DFT results

crystal; symmetry; system; functional; remark; result
m-ZrO2; -; zirconium-site aluminum adjacent to oxygen-site chlorine (AlZr–ClO), charge +1, spin 1/2, on the O site with 3 Zr at a mean 2.09 Å, about C1 symmetry, nucleus: O with 3 Zr at 2.06 to 2.17 Å, 2.65 Å from the atom with the most spin; DD-PBE0 on HSE06 geometries; "this charge is never the stable one; the sign means little, as η is near 1"; e²qQ/h for ¹⁷O -0.74 MHz
β-Ga2O3; C2/m; Pd on Ga's site, charge -1, spin 1, on the Ga site with 6 O at a mean 2.00 Å, about Cs symmetry, nucleus: Ga with 4 O at 1.79 to 1.87 Å, 3.4 Å from the atom with the most spin, mean of 2 alike; DD-PBE0 on HSE06 geometries; the isotropic part lacks core polarization; "⁶⁹Ga isotropic hyperfine coupling 9.04 MHz; dipolar hyperfine coupling T(⁶⁹Ga) (A∥ = A_iso + 2T) 0.99 MHz"
GaP; -; phosphorus-site nitrogen adjacent to phosphorus-site oxygen (NP–OP), charge 0, spin 1/2, about Cs symmetry, nucleus: P with 4 Ga at 2.35 to 2.38 Å, 5.51 Å from the atom with the most spin; DFT-HSE06; the isotropic part lacks core polarization; "isotropic hfcc a(³¹P) 39.2 MHz; anisotropic part of the ³¹P hyperfine tensor, (A∥ − a_iso)/2 4.09 MHz"
Mn-doped β-Ga2O3 (C2/m, 8.33% of Ga sites substituted, 3.2×10²¹ cm⁻³); -; periodic array of neutral dopants, site beside 6 O, at the undoped r2SCAN lattice, second-lowest competing form, site symmetry m; DFT-r2SCAN; not checked against measurements; "energy relative to the preferred form with site symmetry m 0.57 eV; mean Mn nearest-neighbour bond length 1.973 Å; shortest Mn nearest-neighbor distance 1.912 Å; maximum nearest-neighbour distance of Mn 2.037 Å; Mn off-center displacement 0.06 Å; magnetic moment per impurity atom 2 μ_B"
shorted metal-ferroelectric-metal structure of Pca2_1 ZrO2(001) with Au(111) as top and bottom electrodes; -; 8 cation planes, fcc Au clamped to the film's in-plane lattice parameter, abrupt single-domain supercell, polarization measured against cubic fluorite, planes numbered from the interface facing the tail of P; r²SCAN+rVV10; "not checked against measurements; an electrode reconstructed"; "layer-resolved density of states at EF for cation layer 1 0.0078 per eV per cation; layer-resolved density of states at EF for cation layer 2 0.00058 per eV per cation; layer-resolved density of states at EF for cation layer 3 4e-05 per eV per cation; layer-resolved density of states at EF for cation layer 4 5.6e-06 per eV per cation; layer-resolved density of states at EF for cation layer 5 2.4e-05 per eV per cation; layer-resolved density of states at EF for cation layer 6 0.00026 per eV per cation"
complex of one nitrogen vacancy and 2 fluorine atoms near the interface of Si2N2O on Si(001); -; d_int = 0.2 Å (in Si, from interface #1); TASK; "one site in one model; includes a wider rearrangement of the stack; the same calculation in HSE06 missed its lab check"; Fermi energy relative to the Si VBM at which charge states 0 and -1 are equally stable 0.88 eV
one Hf atom filling a single Ni vacancy 1.6 Å beneath the Ni/Si-terminated (010) facet of NiSi; -; axis convention b < a < c, Hf relaxes away from the substitutional site; BEEF-vdW on rescaled rev-vdW-DF2 geometries; "the same calculation in rev-vdW-DF2 missed its lab check on pure metals; metastable, as a structure with a displaced host atom lies lower"; "substitution energy of Hf for Ni relative to solid Hf and ferromagnetic bulk Ni 0.57 eV; segregation energy E_seg with respect to the same type of site at a depth of 5.0 Å (negative if this site is favoured) -1.50 eV"
CaF2; Fm-3m; interstitial Zn, in the lowest form on its migration path; DFT-HSE06; not checked against measurements; relaxation volume ΔV_rel of the 0 charge state 23.9 Å3
wurtzite GaN; P63mc; Zn on Ga's site; DD-RSH-CAM; this method missed its lab check; "(+1/0) CTL above the VBM 0.18 eV; (+1/0) CTL below the CBM 3.46 eV"
Al(CH3)2 adsorbed on an Al/Ni-terminated NiAl(110) slab already carrying 1.2 iPr-amd per nm²; -; 1.64 nm² cell, iPr-amd: N,N'-diisopropylacetamidinate; rev-vdW-DF2; this method missed its lab check on clean surfaces; E_form (ref. Al(s), CH4(g), H2(g)) 0.26 eV
Ge; -; substitutional arsenic adjacent to substitutional carbon (AsGe–CGe), μ_tot(q = +1) = 0 μB, μ_tot(q = 0) = 1 μB; HISS; "the pair isn't bound at some charges; this method missed its lab check"; "(+1/0) CTL above the VBM 0.42 eV; (+1/0) CTL below the CBM 0.64 eV"
GaAlSb2; #115; silver in an interstitial position (Ag_i), alloy with an ordered atomic arrangement; DD-RSH-CAM; the guest may have taken a host atom's site; r_min(Ag–Ga), charge state q = -1 2.58 Å
amorphous oxide of In and Ga in the atomic ratio 1:2; -; "Ga atom (with a share of the trapped electrons; neighbours O at 1.84, 1.90 and 1.93 Å; nearest metal Ga at 2.62 Å; 1.62 Å from the defect) at an O vacancy with one H 2.3 Å away (charge -1; as H on metal; the missing O was bonded to 1 In and 3 Ga; the metals nearest to the vacant site are Ga at 1.6 Å, Ga at 1.7 Å, Ga at 2.3 Å, In at 2.7 Å and Ga at 3.3 Å)"; LAK on r²SCAN geometries; "such values missed their lab check; a learned potential made the glass; metals trap two of the electrons, and in HSE06 such forms are almost never as stable as charge +1"; "⁷¹Ga quadrupolar coupling constant C_Q -13.7 MHz; η (EFG) 0.75"
(101) surface of α-cristobalite SiO2 with 4.9 Q³ silanols per nm²; -; "reaction Ga-O-H* + TiCl4 → Ga-O-TiCl3* + HCl (next cycle's ligand exchange; following O-H* + GaMe3 → O-GaMe2* + CH4 and then O-GaMe2* + H2O → O-GaMe(OH)* + CH4 and then O-GaMe(OH)* + H2O → O-Ga(OH)2* + CH4; the grafted Ga is bonded to one O and one OH of the surface), in-plane supercell area of 1.63 nm²"; r²SCAN+rVV10; the starting surface has a lower form; "TS bond length of the new H-Cl bond 1.58 Å; TS bond length of the new Ti-O bond 1.85 Å; saddle-point distance R(O···H) of the bond broken in the reaction 1.18 Å; saddle-point distance R(Ti···Cl) of the bond broken in the reaction 3.08 Å; lower limit of the transition-state imaginary vibrational frequency 346 1/cm"
aqueous Nb-O scission with H2O2 as the etching species (no O-O cleavage, NbO(OH)2-ONbO(OH)2 cluster for Nb2O5); -; 3 additional explicit water molecules, 1 M etchant, pathway in which the metal first binds the incoming group; r²SCAN-D4/SMD//B3LYP-D4; "this method missed its lab check; includes the metal's uptake of water; the metal may hold too few waters; forms with a further bridge, which can be much lower, were left out"; "free energy of the pre-reaction complex with respect to the isolated reactants at 25 °C -26.4 kJ mol⁻¹; relative Gibbs energy ΔG of INT2 (bond uncleaved, incoming non-water group bound to the metal, 25 °C, separated reactants as zero) -30.0 kJ mol⁻¹; ΔG(TS3, H transfer) vs. separated reactants at 25 °C -32.3 kJ mol⁻¹"
rhombohedral BaTiO3; -; titanium-site ruthenium (RuTi), each chemical potential set to the energy per atom of the pure element; rev-vdW-DF2 with HSE06 band edges; not checked against measurements; "defect formation enthalpy with the Fermi energy at midgap 6.73 eV; most stable charge state with the Fermi level at midgap 1 e"